First-principles data

Ta$_3$AgAu$_2$Zn$_6$ (Cmmm, no. 65)
functional: r2SCAN
bulk modulus: 148 GPa